Compound	Space group	Functional	Remark	Calculated E_g [eV]	experimental value
Li2PrNpO2Se2	P4mm	r2SCAN	4f levels left out	1.14	-
NaAc₂US₆	R3, no. 146	HSE06	-	2.95	-
C₈H₁₀Br₂N₆O₂Zn	P1̄, no. 2	HSE06	-	4.49	-
NbPS₆	I4₁/acd, no. 142	HSE06	-	1.27	-
Zr3VF15	R-3c	r2SCAN+U	-	1.93	-
wurtzite-stannite Ag₂ZnGeS₄	-	HSE06	-	1.90	Ag2ZnGeS4 (phase not stated): band gap 2.5 eV (powder)
CaAsSe3	P1	r2SCAN+rVV10	-	1.27	-
Mn2TiSe4	Cm	HSE06	-	0.35	-
ScMgIr	I4mm, no. 107	HSE06	-	0.19	-
NaPdNpSe₃	P2₁/m, no. 11	HSE06	-	0.00	-
Li₄InBr₅	P3m1, no. 156	r2SCAN+rVV10	-	1.63	-
SrAs2O4	C2	HSE06	-	5.10	-
K2U2VSe6	C2/m	HSE06	-	1.71	-
Na₈Sb₂Po	Immm, no. 71	HSE06	-	0.78	-
LaCoRuGe₂	I4̄m2, no. 119	HSE06	-	0.00	-
KFe₂Al₃Si₂O₁₀(OH)₂	P1, no. 1	HSE06	-	3.80	-
potassium silver nitrate	C2/c, no. 15	r2SCAN	-	2.54	-
Rb2CrCl2F4	I4/mmm	HSE06	-	2.65	-
NiCr₂PaO₈	I4̄m2, no. 119	HSE06	-	1.89	-
CaNbVO₆	P3̄1c, no. 163	HSE06	-	3.58	-
Cs₄La₃NpS₈	R3̄m, no. 166	r2SCAN+rVV10	-	0.98	-
BiHgBr₅	C2/c, no. 15	r2SCAN+rVV10	-	1.77	-
RaW(PO4)2	C2/m	r2SCAN+U	-	1.97	-
praseodymium arsenide	P4/mmm, no. 123	r2SCAN+rVV10	4f levels left out	0.00	-
Ta₂Se₉	C2/c, no. 15	r2SCAN+rVV10	-	0.59	-
AgBi₆O₄(PO₄)₄	P1̄, no. 2	HSE06	-	1.83	-
C₁₀H₈Au₂Br₆N₂	C2/c, no. 15	r2SCAN+rVV10	-	1.36	-
ErSbO4	P21/c	HSE06	4f levels left out	4.31	-
C15H13Cl3N3NdO	P-1	HSE06	4f levels left out	3.53	-
monoclinic Pr₂SiO₄Te	-	HSE06	4f levels left out	2.52	-
CdMnTeO6	P-31c	HSE06	-	3.80	-
U₂O₂Te	I4/mmm, no. 139	HSE06	-	0.59	-